Computed values

1. NiPtAg4Cu10 in Pm: MVS theoretical electronic band gap 0.00 eV
2. V2MoWS8 in Pmm2: rVV10 wavenumber of the lowest-lying optical phonon at the Brillouin zone centre (negative if imaginary) 24.81 1/cm
3. K5PdAgO2 in P4/mmm, uniaxially strained by +2% along [001]: r2SCAN theoretical electronic band gap 0.23 eV
4. HfGeO4 in Cmmm, -2.4% biaxial strain parallel to (100): r2SCAN strong-absorption onset (α = 10 μm⁻¹) 5.703 eV, optical reflectance for 589 nm light 12.36 %, refractive index at 589 nm 2.084, k (589 nm) 0.000, refractive index at 193 nm 2.657, k (193 nm) 0.559